DFT results

Within r2SCAN+rVV10 with HSE06 band edges, MoSi2-type OsAl2(110) on cubic GaAs(111)A, coincidence cell 2 is found to have a VBO (OsAl2 relative to GaAs) of 0.269 eV and a CBO (OsAl2 relative to GaAs) of -0.00316 eV.
Pnma LaYO3(110) on I-42d MgGeP2(100) was studied in r2SCAN+rVV10 with HSE06 band edges, where its VBO (LaYO3 relative to MgGeP2) equals -2.24 eV and its CBO (LaYO3 relative to MgGeP2) equals 2.03 eV.
Within r2SCAN+rVV10 with HSE06 band edges, R-3m RbNdO2(10-14) on P4mm BaTiO3(110) (remark: 4f levels left out) is found to have a VBO (RbNdO2 relative to BaTiO3) of 0.686 eV and a CBO (RbNdO2 relative to BaTiO3) of 2.19 eV.
cubic antiperovskite K3OI(100) on cubic Cu3VS4(100) was studied in r2SCAN+rVV10 with HSE06 band edges, where its VBO (K3OI relative to Cu3VS4) equals 0.593 eV and its CBO (K3OI relative to Cu3VS4) equals 0.947 eV.
Within r2SCAN+rVV10 with HSE06 band edges, orthorhombic GdScO3(110) on trigonal GeO2(10-10) (remark: 4f levels left out) is found to have a VBO (GdScO3 relative to GeO2) of 1.85 eV and a CBO (GdScO3 relative to GeO2) of 2.70 eV.
Within r2SCAN+rVV10 with HSE06 band edges, tetragonal ZnP2(001) on orthorhombic Si2CN4(100) is found to have a VBO (ZnP2 relative to Si2CN4) of 1.43 eV and a CBO (ZnP2 relative to Si2CN4) of -2.21 eV.
Within r2SCAN+rVV10 with HSE06 band edges, cubic CsAu(110) on cubic GaSb(110) is found to have a VBO (CsAu relative to GaSb) of -1.23 eV and a CBO (CsAu relative to GaSb) of -0.774 eV.
Within r2SCAN+rVV10 with HSE06 band edges, monoclinic Lu2WO6(100) on cubic FeS2(100) is found to have a VBO (Lu2WO6 relative to FeS2) of -1.65 eV and a CBO (Lu2WO6 relative to FeS2) of 0.852 eV.